Calculated properties

| Crystal | Symmetry | Functional | Volume-normalised absorption cross-section of a small spherical particle in water over 400–700 nm [μm²/μm³] | Volume-normalised absorption cross-section of a small spherical particle in water over 700–1350 nm [μm²/μm³] |
|---|---|---|---|---|
| La3InGa2 | P4/mmm, tetragonal | DFT (r2SCAN) | 17 | 3.7 |
| Ta2Nb5Ir | I4/mmm | DFT (r2SCAN) | 12 | 3.4 |
| Pd6ZnSb | P4/mmm, tetragonal | DFT (r2SCAN) | 13 | 3.4 |
| Co3Al9Si | P63/mmc, hexagonal | DFT (r2SCAN) | 11 | 3.5 |
| Lu2Ir3Si5 | Ibam, orthorhombic | DFT (r2SCAN) | 14 | 7.0 |
| CaNiRhAs2 | P4/nmm | DFT (r2SCAN) | 22 | 6.1 |
| YbRu2Al10 | Cmcm | DFT (r2SCAN) | 9.7 | 4.0 |
| Au5Al3 | P4/mmm, tetragonal | DFT (r2SCAN) | 15 | 3.6 |
| Ba2IrPdIn4 | Amm2 | DFT (r2SCAN) | 21 | 6.5 |
| Ti4SnC2Sb | P-6m2 | DFT (r2SCAN) | 15 | 6.2 |
| LaCu4GeP2 | P4/nmm, tetragonal | DFT (r2SCAN) | 15 | 7.8 |
| Ti2Ta3Mo4 | P-3m1, trigonal | DFT (r2SCAN) | 12 | 4.6 |